Calculated properties

formula & functional & BE of the undissociated molecule [eV] & activation barrier for H transfer [eV] & binding energy of the dissociated state [eV] & energetic stabilisation on dissociation of the adsorbate [eV] \\
\hline
CH3SH on a Sn–Ge dimer of Si(100) at −1% strain & PySCF (PBE-D3) & 0.679 & 0.339 & 1.67 & 0.988 \\
CF$_{3}$PH$_{2}$ bound to a Ge homodimer on the (100) face of germanium at an applied strain of +0.5% & PySCF (PBE-D3) & 0.729 & 0.398 & 1.96 & 1.23 \\